Simulation summary

LiAgAl2Se4 (I-4), Sn substituting for Al (site 2 of 2), 1 in 8; WC; calculated widest gap in the density of states around EF: 1.057 eV; calculated energy gap between occupied and unoccupied states: 0.000 eV
ZrNiSi (Imm2), neutral carbon in an interstitial position (Cᵢ), 24-atom cell; r²SCAN; average DOS within approximately ±0.4 eV of the Fermi level: 0.504 states/eV per atom
Hf₅AlPb₂ (I4/mcm); GGA-PBEsol; elastic stiffness c33: 198.6 GPa; elastic stiffness c44: 44.77 GPa; Poisson's ratio (Voigt–Reuss–Hill average): 0.293; longitudinal sound speed in the polycrystalline material: 3.840 km s⁻¹; shear sound speed (polycrystalline): 2.077 km s⁻¹; Debye temperature from elastic wave velocities: 250.0 K
SrCu₂Sn (P6₃/mmc); rev-vdW-DF2; average DOS within approximately ±0.2 eV of the Fermi level: 0.387 states/eV per atom; modulus of rigidity (Hill average): 22.17 GPa; VRH-averaged elastic modulus E: 57.93 GPa; elastic stiffness c11: 106.1 GPa; elastic stiffness c12: 60.42 GPa; elastic stiffness c13: 18.51 GPa
Ga5AlN6 (C222), neutral N interstitial, 24-atom cell; r²SCAN; net spin magnetization integrated over the cell: 1 μB; maximum spin magnetic moment on a single atom: 0.397 μB
PtCoGe(112̄0) (P3m1), 8.1 Å film; GGA-PBEsol; net spin moment: 0.43 μ_B/atom
CaNiGe (P4/nmm), germanium-site gallium (GaGe), 1 in 8; DFT-LDA (remark: doubtful: it includes the strain energy of another functional's geometry); substitution energy: 0.21 eV
NbNiSi2 (P4/nmm), (100) surface, 7.1 Å film; HSE; net spin moment: 0.18 μ_B/atom
SrGa₂Al(001) (Pnma), 11.4 Å film; HSE; work function: 3.48 eV
Cu₅SnAs (P4/mmm), arsenic-site lead (PbAs), 1 in 4; mTASK; average DOS within approximately ±0.4 eV of the Fermi level: 0.267 states/eV per atom
Ga₈P₅As₃ (R3m), neutral phosphorus vacancy (VP) (site 5 of 5), 48-atom cell; HSE; calculated energy gap between occupied and unoccupied states: 0.000 eV
BeO(110) (F4̄3m), 13.4 Å film; DFT-LDA; CBM depth below vacuum: 1.62 eV [measured: BeO (P63mc): electron affinity = 1.5 eV]